{"formula": "ZrO₂(001) (monoclinic, clean surface)", "case": "ordered monolayer of the thiol C8H18S (R-SH → RS* + H*, R = octyl, H* on a surface anion), 3.73 molecules per square nanometre, with 1 in the computational cell", "xc": "r2SCAN+rVV10 on rev-vdW-DF2 geometries", "remark": "this kind of calculation missed its lab check; such changes were mostly too negative; the surface may rebuild to a lower form", "change in work function on coating (the step in the vacuum level, with no band bending) [eV]": -1.02}
{"formula": "CoSi", "sg": "P213", "case": "free-standing 0.76 nm thick (111) film, 12 atomic layers, unlike faces with the top one Co-terminated and cut 0.71 Å above the next Si layer, with 3 H atoms/nm² adsorbed in an ordered layer on the top face, 300 K, current along [10-1]", "xc": "PBEsol on rescaled r2SCAN geometries", "remark": "not checked against measurements; functionals differ widely on its moments", "ballistic conductance per width (Fermi level shifted by -0.2 eV) [G₀/nm]": 2.92, "ballistic conductance per width (Fermi level shifted by -0.1 eV) [G₀/nm]": 3.13, "ballistic conductance per width (Fermi level shifted by +0.1 eV) [G₀/nm]": 2.23, "ballistic conductance per width (Fermi level shifted by +0.2 eV) [G₀/nm]": 1.99}
{"formula": "hydroxylated rutile SnO₂(110) with surface densities of 4.7 terminal and 4.7 bridging OH per nm²", "case": "surface O atom (bonded to H and Sn, and to Ga of the adsorbate; donating an H bond to O; 0.1 Å above the adsorbate-free surface's top heavy atom) beside the adsorbed product of the step O-H* + GaEt3 → O-GaEt2* + C2H6, adsorbed at a surface density of 0.78 × 10¹⁴ per cm²", "xc": "r2SCAN on r2SCAN+rVV10 geometries", "remark": "the product may have lower forms", "Bader charge of O (ground state) [e]": -1.28, "Bader charge of O (with the core hole, counting its charge) [e]": -0.84}
{"formula": "pristine Ni(111)", "case": "ordered monolayer of the thiol C6H6S (R-SH → RS* + ½ H2, R = phenyl)", "xc": "rev-vdW-DF2", "remark": "this kind of calculation missed its lab check; at one density or more, a ring has leant over, and binds through its carbons", "packing density with the lowest energy per molecule (out of 3.21, 3.85 and 4.81) [molecules/nm²]": 3.21}
{"formula": "gas-phase protolysis Ru(MeCp)2 + CH3OH → Ru(CH3O)(MeCp) + MeCpH", "case": "MeCpH: 1-methylcyclopentadiene", "xc": "PBE0-D3(BJ)//ωB97X-D3(BJ)", "remark": "the same calculation in ωB97M-V missed its lab check on activation energies; the saddle lies below the separated products", "activation enthalpy at 298 K (from separated reactants, singlet path) [kJ/mol]": 187.0}
{"formula": "gas-phase protolysis YCp3 + HCl → YCp2Cl + CpH", "xc": "transition-state theory with Eckart tunneling on r2SCAN-D4//ωB97X-D3(BJ)", "remark": "the same calculation in ωB97M-V missed its lab check on rates; overstated, as the saddle lies below the reactants", "log10 of the rate constant in cm³ molecule⁻¹ s⁻¹ (100 °C, high-pressure limit)": -9.6, "log10 of the rate constant in cm³ molecule⁻¹ s⁻¹ (200 °C, high-pressure limit)": -10.1, "log10 of the rate constant in cm³ molecule⁻¹ s⁻¹ (300 °C, high-pressure limit)": -10.4, "log10 of the rate constant in cm³ molecule⁻¹ s⁻¹ (400 °C, high-pressure limit)": -10.7}
{"formula": "hydroxyl-covered monoclinic HfO₂(001) with a bridging OH density of 7.6 × 10¹⁴ cm⁻²", "case": "N atom (in C4H13HfN2O; bonded to 2 C and Hf; one of 2 alike) of the adsorbed product of the step O-Hf(NMe2)3* + H2O → O-Hf(NMe2)2(OH)* + HNMe2 (earlier: Hf(NMe2)4 binds at O-H and loses NMe2 as HNMe2), adsorbed at a surface density of 0.95 × 10¹⁴ per cm²", "xc": "PBEsol ΔSCF on r2SCAN+rVV10 geometries", "remark": "not checked against measurements; the product may have lower forms", "core-level N 1s binding-energy shift (relative to N bonded to 2 C and Hf in gaseous Hf(NMe2)4) [eV]": -0.52}
{"formula": "a-In–Ga–Zn–O with cation ratio In:Ga:Zn = 1:2:1", "case": "Ga atom (bonded to 4 O; to 5 O without the defect; 3.73 Å from the defect) at interstitial H (charge -1; as a hydroxyl; nearest metals Zn at 2.5 Å, Ga at 2.5 Å, Ga at 2.6 Å, Zn at 2.9 Å and Ga at 3.1 Å)", "xc": "LAK on r2SCAN geometries", "remark": "such values missed their lab check; a learned potential made the glass; it may ionize in a larger cell; metals trap two of the electrons, and in HSE06 such forms are almost never as stable as charge +1; includes a lasting rearrangement of the glass", "quadrupole coupling C_Q of ⁷¹Ga [MHz]": -17.2}
{"formula": "isolated Sb atom on Ru(0001) precovered with 1 ML of fcc-site H", "xc": "transition-state theory on rev-vdW-DF2", "remark": "the same calculation in r2SCAN+rVV10 missed its lab check on barriers; the prefactor is assumed, and may be tenfold off", "rate per path of hopping in the easiest direction (25 °C) [s⁻¹]": 0.00021, "rate per path of hopping in the easiest direction (100 °C) [s⁻¹]": 0.53, "rate per path of hopping in the easiest direction (250 °C) [s⁻¹]": 4400, "rate per path of hopping in the easiest direction (400 °C) [s⁻¹]": 700000}
{"formula": "amorphous Ga-Zn mixed oxide with a molar Ga-to-Zn ratio of 1:1", "case": "O atom (bonded to 1 Ga and 2 Zn; 3.91 Å from the defect) at an O vacancy (charge +2; the missing O was bonded to 1 Ga and 3 Zn; nearest metals Ga at 2.1 Å, Zn at 2.7 Å, Zn at 2.8 Å, Zn at 2.9 Å and Ga at 3.2 Å)", "xc": "LAK on r2SCAN geometries", "remark": "such values missed their lab check; a learned potential made the glass; includes a lasting rearrangement of the glass", "quadrupole coupling C_Q of ¹⁷O [MHz]": 3.83}
{"formula": "a-In–Ga–Zn–O with cation ratio In:Ga:Zn = 2:1:3", "case": "Zn atom (neighbours O at 1.95, 1.96 and 2.00 Å; H at 1.66 Å; nearest metal Zn at 2.76 Å; 1.66 Å from the defect) at an O vacancy holding one H (charge +1; as H on metal; the missing O was bonded to 1 Ga and 3 Zn; nearest metals Zn at 1.8 Å, Zn at 2.0 Å, Zn at 2.3 Å, Ga at 2.9 Å and Zn at 3.4 Å)", "xc": "HSE06 on r2SCAN geometries", "remark": "such values missed their lab check; a learned potential made the glass", "quadrupole coupling C_Q of ⁶⁷Zn [MHz]": 9.6, "field-gradient asymmetry η": 0.68}
{"formula": "the first transition state in the aqueous cleavage of the Zn-O bond of Zn(OH)(H2O)2-OGa(OH)2(H2O) (a cluster model of an oxide of In, Ga, Zn or Sn, such as IGZO or ITO) by HF", "case": "3 further explicit waters, etchant at 1 mol/L, a path on which the metal first binds the new group; at this point: Zn-F forms", "xc": "B3LYP-D4/C-PCM", "angle between the forming bond and the bond to the leaving group [degrees]": 89}
{"formula": "3R-molybdenum disulfide", "sg": "R3m, No. 160", "case": "interstitial C (Cᵢ)", "xc": "HSE06", "remark": "a lower state may be missing; this method missed its lab check", "transition level above valence band (0/-1) [eV]": 0.57, "transition level below conduction band (0/-1) [eV]": 0.73}
{"formula": "the reaction Ir(cod)(Cp)* → Ir(cyclo[CCHCHCHCH])(cod)* + H* on Ir(211) precovered with 1.6 (Cp) per nm²", "case": "1.82 nm² cell, cod: 1,5-cyclooctadiene", "xc": "optB88-vdW//rev-vdW-DF2", "remark": "the same calculation in rev-vdW-DF2 missed its lab check on clean surfaces' barriers; the barrier may be far too high, as the path may not begin at the reactant's lowest pose; the clean surface was searched harder than the layer; the clean surface's value is doubtful; it binds differently on the clean surface", "energy of the transition state less that on the clean surface, both relative to the gas [eV]": 0.55}
{"formula": "amorphous In-Ga mixed oxide with a molar In-to-Ga ratio of 2:1", "case": "O atom (bonded to 2 In and 1 Ga; 3.16 Å from the defect) at interstitial H (charge -1; as a hydroxyl; nearest metals Ga at 2.4 Å, In at 2.7 Å, In at 2.8 Å, Ga at 2.8 Å and In at 3.0 Å)", "xc": "r²SCAN", "remark": "such values missed their lab check; a learned potential made the glass; it may ionize in a larger cell; metals trap two of the electrons, and in HSE06 such forms are almost never as stable as charge +1", "quadrupole coupling C_Q of ¹⁷O [MHz]": 3.44, "field-gradient asymmetry η": 0.10}
{"formula": "all-amorphous HfO₂-on-Al₂O₃ stack", "case": "O vacancy (charge 0; 5.1 Å into the amorphous HfO2 from the interface; nearest its centre are Hf at 2.2 Å, Hf at 2.2 Å and Hf at 2.3 Å) in a stack", "xc": "PBEsol on HSE06 geometries", "remark": "atoms' shifts narrowly missed their lab check; one small model of the interface", "initial-state O 1s binding-energy shift caused by the defect (one atom 2.7 Å from the defect's centre, the higher in value of 2 sorts there) [eV]": 0.13, "initial-state O 1s binding-energy shift caused by the defect (mean over 2 atoms 2.8 Å from the defect's centre) [eV]": 0.04, "initial-state O 1s binding-energy shift caused by the defect (one atom 2.9 Å from the defect's centre) [eV]": 0.06, "initial-state O 1s binding-energy shift caused by the defect (mean over 2 atoms 3.1 Å from the defect's centre) [eV]": 0.01, "initial-state O 1s binding-energy shift caused by the defect (one atom 3.3 Å from the defect's centre) [eV]": 0.00, "initial-state O 1s binding-energy shift caused by the defect (one atom 3.6 Å from the defect's centre) [eV]": 0.00}
{"formula": "regular Si-Si bond site near the interface in model 2 of the SiO₂/Si(001) stack", "case": "1.9 Å into the Si from interface 1, total charge 0, reaction: Si-Si + HF → Si-F + H-Si", "xc": "RPBE", "remark": "one path at one site in one model; an end point may not be fully relaxed; not checked against measurements", "reverse barrier [eV]": 2.02}
{"formula": "amorphous Ga-Zn mixed oxide with a molar Ga-to-Zn ratio of 5:1", "case": "O atom (neighbours Ga at 1.78 Å (which has 4 O), Zn at 1.95 Å (5 O), Zn at 1.97 Å (4 O); 3.54 Å from the defect) at an O vacancy (charge 0; the missing O was bonded to 3 Ga and 1 Zn; nearest metals Ga at 1.6 Å, Ga at 1.8 Å, Ga at 2.1 Å, Zn at 2.7 Å and Ga at 3.5 Å), spectral broadening 1 eV, measured ZnO peak used as the energy calibration standard", "xc": "LAK with a full core hole on r2SCAN geometries", "remark": "not checked against measurements; a learned potential made the glass", "peak cross-section of the O K-edge absorption (1st of 3 peaks) [Mb]": 0.87, "peak cross-section of the O K-edge absorption (2nd of 3 peaks) [Mb]": 0.80, "peak cross-section of the O K-edge absorption (3rd of 3 peaks) [Mb]": 0.40}
{"formula": "single Fe adatom at a close-packed step of Nb(110)", "xc": "transition-state theory on RPBE with PBEsol's prefactor", "remark": "the same calculation in r2SCAN+rVV10 missed its lab check on barriers; the adatom is metastable, as it's lower once it enters or rearranges the surface; the slab's magnetism may be an artefact", "rate per path of descending the step by a hop (25 °C) [s⁻¹]": 1.7e-05, "rate per path of descending the step by a hop (100 °C) [s⁻¹]": 0.049, "rate per path of descending the step by a hop (250 °C) [s⁻¹]": 430, "rate per path of descending the step by a hop (400 °C) [s⁻¹]": 65000}
{"formula": "C", "sg": "Fd-3m", "case": "Be on C's site next to N on C's site, charge 0, spin 1/2, about Cs symmetry, nucleus: Be with 1 N at 1.62 Å and 3 C at 1.64 to 1.77 Å, part of the defect, 1.77 Å from the atom with the most spin", "xc": "HSE06", "net p spin on the atom (in its PAW sphere) [electrons]": 0.096}
{"formula": "reaction of Pt(acac)2 with BCl₃ in the gas phase to give Pt(acac)Cl and BCl₂OC(CH₃)(CHC(CH₃)(O))", "case": "acac: acetylacetonate", "xc": "ωB97X-D3(BJ)", "reaction entropy at 298 K and 1 bar [J/(mol K)]": 51.8, "zero-point contribution to the reaction enthalpy [kJ/mol]": -3.5}
{"formula": "α-cristobalite SiO₂(101) with a single-silanol density of 4.9 nm⁻²", "case": "reaction O-InMe2* + H → O-InMe* + CH4 (ligand's removal by a hydrogen atom; following O-H* + InMe3 → O-InMe2* + CH4; the grafted In is bonded to one O and one OH of the surface), in-plane supercell area of 1.63 nm²", "xc": "r2SCAN+rVV10", "remark": "an electron probably moves, or a bond changes, on adsorption; the surface has already gained unpaired spins", "zero-point correction to the activation barrier (from the adsorbed state) [eV]": -0.01, "zero-point correction to the adsorption energy before reaction [eV]": 0.08}
{"formula": "the reaction cyclo[CH2CH2CH2CH2CH2CH2CHCH]* → cyclo[CH2CH2CH2CHCH2CH2CHCH]* + H* on Al/Cu-terminated η2-CuAl(001) (axes b < c < a)", "xc": "optB88-vdW//rev-vdW-DF2", "remark": "the same calculation in rev-vdW-DF2 missed its lab check", "activation barrier from the adsorbed reactant [eV]": 2.21, "energy of the transition state relative to the gas-phase reactant [eV]": 0.68}
{"formula": "the transition state of the gas-phase abstraction Ru(Me-amd)2(CO)2 + CH3 → Ru(CH3NC(CH3)NCH2)(Me-amd)(CO)2 + CH4", "case": "doublet path; Me-amd: N,N'-dimethylacetamidinate", "xc": "ωB97X-D3(BJ)", "magnitude of the imaginary frequency [cm-1]": 1443, "total Hirshfeld charge on the first reactant's atoms [e]": 0.04, "net spin population on the first reactant's atoms": 0.43}
{"formula": "a-InGaZnO₄ model prepared by cooling at 3 K/ps", "case": "hydroxyl's O at interstitial H (charge +1)", "xc": "LAK on r2SCAN geometries", "remark": "such values missed their lab check; a learned potential made the glass; some sites include a lasting rearrangement of the glass", "size of the quadrupole coupling C_Q of ¹⁷O (mean over the 4 sites where it's bonded to 1 In and 1 Ga) [MHz]": 5.43}
{"formula": "cubic Y2O3", "sg": "Ia-3", "case": "Zr on Y's site next to interstitial O, in its lowest form at each charge", "xc": "DD-r2SCAN", "remark": "the supercell may bias an open shell's anisotropy; unreliable, as a carrier is only weakly bound; not checked against measurements", "lowest principal value of the elastic dipole (positive if it expands the crystal) (charge -2, Fermi level at the valence band top) [eV]": 1.3, "middle principal value of the elastic dipole (positive if it expands the crystal) (charge -2, Fermi level at the valence band top) [eV]": 3.9, "highest principal value of the elastic dipole (positive if it expands the crystal) (charge -2, Fermi level at the valence band top) [eV]": 7.4}
{"formula": "Si(100)-(2×1), with one H on each dimer atom", "case": "etch step (*Si)2(*SiH)Si• + IF5(g) → (*Si)2(*SiH)SiF + IF4(g) (the dangling bond taking F from IF5), 1.18 nm² cell", "xc": "HSE06-D3(BJ)//r2SCAN+rVV10 with a ωB97M-V cluster correction", "remark": "not checked against measurements", "adsorption energy before reaction (negative if bound) [eV]": -0.37}
{"formula": "amorphous In-Ga mixed oxide with a molar In-to-Ga ratio of 1:5", "case": "O atom (bonded to 1 In and 2 Ga at 1.88 to 2.16 Å), melt-quench model no. 3, without defects", "xc": "LAK on r2SCAN geometries", "remark": "such values missed their lab check; a learned potential made the glass", "quadrupole coupling C_Q of ¹⁷O [MHz]": 6.20}
{"formula": "CH₂CCHC* → CH₂CCC* + H* on Co/Si-terminated CoSi₂(110)", "xc": "harmonic transition-state theory on r2SCAN+rVV10//rev-vdW-DF2", "remark": "the same calculation in rev-vdW-DF2 missed its lab check on barriers", "log10 of the forward rate constant in s⁻¹ (200 °C)": 4.1, "log10 of the forward rate constant in s⁻¹ (300 °C)": 5.7, "log10 of the forward rate constant in s⁻¹ (400 °C)": 6.9, "log10 of the backward rate constant in s⁻¹ (300 °C, per site at unit coverages)": 7.8}
{"formula": "GaAl3P4", "sg": "P-43m", "case": "Ta on Ga's site, an ordered alloy", "xc": "DD-RSH-CAM", "remark": "spin-orbit coupling matters here, and is left out; less sure for a partly filled d or f shell", "transition level above valence band (+2/+1) [eV]": 0.66, "transition level below conduction band (+2/+1) [eV]": 1.80, "transition level above valence band (+1/0) [eV]": 1.29, "transition level below conduction band (+1/0) [eV]": 1.17}
{"formula": "clean (101̄0) surface of AlN", "case": "Cl atom (bonded to Al of the surface) of reacted SiHCl3 (split into Cl2HSi (on Al and N) and Cl (on Al)), adsorbed at a surface density of 1.08 × 10¹⁴ per cm²", "xc": "PBEsol ΔSCF on r2SCAN+rVV10 geometries", "remark": "its lab check passed, but had no case like this; other products may be lower", "core-level Cl 2p3/2 binding energy (from the vacuum level of the adsorbate-free surface, calibrated to one measured line) [eV]": 203.90}
{"formula": "elementary step RuCl₄* → RuCl₃* + Cl* on RuAl(100) (Al termination) with CH₃CH(CH₂)CH₃ pre-adsorbed at 2.8 per nm²", "case": "in-plane cell area 1.07 nm²", "xc": "RPBE//rev-vdW-DF2", "remark": "the layer rearranges into a higher form than its reference, and a lower one may exist", "activation barrier from the adsorbed reactant [eV]": 0.38}